* CoCu2 (I4/mmm), (110) slab, 6.9 Å slab: DFT (r2SCAN) (remark: doubtful: it includes the strain energy of another functional's geometry) surface energy 1.93 J/m²
* Al2As5Ga2In (Cm), (010) slab, 4.1 Å slab: PET-MAD-S 1.6 (machine-learned potential) surface energy 0.58 J/m²
* PbSnTe2 (P4/mmm), (110) surface, 12.7 Å film: DFT-PBEsol surface energy 0.22 J/m²
* CMo (F-43m), (110) slab, 6.6 Å slab: PET-OMat-S (machine-learned potential) surface energy 1.53 J/m²
* GaIn3Sb4 (Cm), (010) slab, 11.6 Å slab: DFT-PBE surface energy 0.36 J/m²
* HfSiC2 (P3m1), (11-20) surface, 4.9 Å film: PET-MAD-S 1.6+D3(BJ) (machine-learned potential) surface energy 2.14 J/m²
* AgAlCu (Imm2), (100) slab, 6.0 Å slab: DFT (r2SCAN) surface energy 1.40 J/m²
* CrGeTe2 (P-3m1), (10-10) slab, 10.8 Å slab: DFT-PBE surface energy 0.25 J/m²
* zinc-blende CTi, (110) slab, 6.7 Å slab: SevenNet-l3i5 (machine-learned potential) surface energy 1.79 J/m² [expt.: CTi (Fm-3m): mean surface energy = 1.19 J/m² (face)]
* CuInTe2 (I-42d), (110) slab, 4.3 Å slab: DFT-PBEsol (remark: doubtful: it includes the strain energy of another functional's geometry) surface energy 0.40 J/m²
* B2NP (R3m), (11-20) slab, 7.2 Å slab: DFT (LDA) (remark: doubtful: it includes the strain energy of another functional's geometry) surface energy 0.91 J/m²
* scheelite-type HfSiO4 (I41/a), (001) surface, 7.9 Å film: RPBE (remark: doubtful: it includes the strain energy of another functional's geometry) surface energy 0.78 J/m²
* AsNiRh (P4/nmm), (100) slab, 7.1 Å slab: MACE-MPA-0 (machine-learned potential) surface energy 1.33 J/m²
* MoP2 (C2/m), (100) slab, 7.4 Å slab: SevenNet-l3i5 (machine-learned potential) surface energy 1.32 J/m²
* N2TiW (P-6m2), (11-20) slab, 5.7 Å slab: DFT-PBEsol surface energy 3.18 J/m²
* B20 NiSi (P213), (001) slab, 6.8 Å slab: PET-OMAD-S (machine-learned potential) surface energy 1.02 J/m²
* zinc-blende InP, (110) slab, 8.4 Å slab: PBEsol+D3(BJ) (remark: doubtful: it includes the strain energy of another functional's geometry) surface energy 0.90 J/m² [expt.: surface energy = 0.86 J/m² (single crystal, (110) face, indentation bend fracture)]
* Al2GaP3 (P3m1), (11-20) slab, 7.7 Å slab: revPBE (remark: doubtful: it includes the strain energy of another functional's geometry) surface energy 0.77 J/m²
* rutile-type CrO2, (100) slab, 6.7 Å slab: vdW-DF-cx (remark: doubtful: it includes the strain energy of another functional's geometry) surface energy 1.49 J/m²
* CdHgS2 (P3m1), (11-20) slab, 4.2 Å slab: SevenNet-0 (machine-learned potential) surface energy 0.16 J/m²
* GeSi4C (Cm), (010) surface, 7.2 Å film: DFT-PBE surface energy 1.18 J/m²
* CoCuPt (P3m1), (11-20) slab, 6.6 Å slab: SevenNet-l3i5 (machine-learned potential) surface energy 1.77 J/m²
* Nb2W3 (C2/m), (110) slab, 8.5 Å slab: DFT-PBEsol surface energy 3.41 J/m²
* NW (P63mc), (10-10) slab, 7.5 Å slab: DFT-PBE (remark: doubtful: it includes the strain energy of another functional's geometry) surface energy 1.33 J/m²